First-principles data

| crystal | case | method | remark | result |
|---|---|---|---|---|
| (0001) surface of β-Si3N4 bearing 6.0 NH2 and 6.0 NH per square nanometer | band of the bend of NH bonded to two Si (mixed with the rock of BH2 bonded to B and N; the 3rd highest in wavenumber of 3 such; one mode per cell) at the reacting site after the step N-H* + B2H6 → N-B2H5* + H2, 1.5 nm² supercell | r2SCAN+rVV10 | not checked against measurements; the product may have lower forms | infrared intensity (per cell, field normal to the surface) 6.4 km/mol |
| (101)-oriented alpha-cristobalite SiO2 with 4.9 Q3 Si-OH surface sites per nm² | band of the antisymmetric Si-C stretch of CH3 bonded to Si (mixed with the rock of CH3 bonded to Si; one mode per cell) at the reacting site before the step O-SiMe3* + GaMe3 → O-GaMe2* + SiMe4 (earlier: SiMe3(NMe2) binds at O-H and loses NMe2 as HNMe2), 1.6 nm² supercell | DFT (PBEsol) | not checked against measurements; less sure, as it couples to atoms that were held; rough, from few k-points | infrared intensity (per cell, summed over both in-plane directions) 5.9 km/mol |
| a-HfO2 terminated by OH at an areal density of 6.7 nm⁻² | band of the bend of OH bonded to two Hf (the 4th highest in wavenumber of 4 such; one mode per cell) at the reacting site before the step O-H* + HfCl4 → O-HfCl3* + HCl, 1.2 nm² supercell | r2SCAN+rVV10 | not checked against measurements; one small patch, and a learned potential made the glass; less sure, as it couples to atoms that were held | infrared intensity (per cell, field normal to the surface) 26 km/mol |
| a-InGaZnO4 terminated by OH at an areal density of 6.9 nm⁻² | band of the bend of OH bonded to Ga and In (the highest in wavenumber of 4 such; one mode per cell) at the reacting site before the step O-H* + O-WF5* → (O)2WF4* + HF (earlier: WF6 binds at O-H and loses F as HF), 1.2 nm² supercell | DFT (PBEsol) | not checked against measurements; one small patch, and a learned potential made the glass | infrared intensity (per cell, field normal to the surface) 3.4 km/mol |